- Nb₄EuSr₂O₈Te (P2₁/m): r²SCAN ρ_calc 6.35 g cm⁻³, E_hull (compound itself excluded from the hull) 34 meV atom⁻¹, cohesive energy 6.27 eV/atom
- BaSeF (C2/m): r²SCAN polarization-dependent reflectance difference (633 nm) 13 points, mean interband contribution to Im ε between 800 and 2500 nm 1.0, mean absorption cross section per unit volume of a small sphere in water at wavelengths from 700 to 1350 nm 26.2 μm² per μm³, mean absorption cross section per unit volume of a small sphere in water at wavelengths from 400 to 700 nm 2.6 μm² per μm³
- Sc3BeB3S (P3m1): r²SCAN shear modulus 114 GPa, E 271 GPa
- Mg₆LuKS₈ (P3̄m1), temperature: 300: r²SCAN c-axis lattice thermal conductivity at 300 K from the Boltzmann transport equation with r2SCAN 2.51 W m⁻¹ K⁻¹
- CsNdW2O8 (C2/c): r²SCAN r2SCAN-BTE κ_l ∥ a at 300 K 2.95 W m⁻¹ K⁻¹, κ_L along b at 300 K (r2SCAN, phonon BTE) 2.75 W m⁻¹ K⁻¹, c-axis lattice thermal conductivity at 300 K from the Boltzmann transport equation with r2SCAN 3.35 W m⁻¹ K⁻¹, Λ at κ_cum/κ_L = 0.5 (r2SCAN phonon BTE, 300 K) 20.5 nm, direction-averaged phonon thermal conductivity of the isotopically pure crystal at 300 K from the Boltzmann transport equation with r2SCAN 3.00 W m⁻¹ K⁻¹, four-phonon (4ph) share of scattering among the phonons responsible for heat transport at 300 K from the Peierls–Boltzmann equation in r2SCAN 6.0 %
- InS (P6₃/mmc): DD-r²SCANH with spin-orbit coupling DD-r2SCANH minimum direct gap minus fundamental gap 0.00 eV
- ordered Hf₀.₅Ti₀.₅N (I4₁/amd), (100)-oriented surface: GGA-PBEsol work function 2.60 eV
- NdNiAl4Ge2 (R-3m), (0001) surface, no spin: r²SCAN work function 2.07 eV
- Al₃LiP₂S₂ (P4̄m2), temperature: 300: r²SCAN lattice contribution to the thermal conductivity at 300 K, maximized over direction (Boltzmann equation, r2SCAN functional) 51.74 W m⁻¹ K⁻¹, direction-averaged phonon thermal conductivity of the isotopically pure crystal at 300 K from the Boltzmann transport equation with r2SCAN 40.83 W m⁻¹ K⁻¹, four-phonon (4ph) share of scattering among the phonons responsible for heat transport at 300 K from the Peierls–Boltzmann equation in r2SCAN 9.7 %, Λ at κ_cum/κ_L = 0.5 (r2SCAN phonon BTE, 300 K) 121.6 nm, r2SCAN-BTE κ_l ∥ a at 300 K 51.74 W m⁻¹ K⁻¹, κ_L along b at 300 K (r2SCAN, phonon BTE) 51.74 W m⁻¹ K⁻¹
- weberite-type La3TaO7 (Cmcm): r²SCAN compression modulus 131 GPa
- HgMg₂Se₃ (Imm2): r²SCAN enthalpy of formation -1.05 eV/atom
- ordered Ge₀.₅Si₀.₅O₂ (I4̄): r²SCAN0 net spin moment 0.00 μB/atom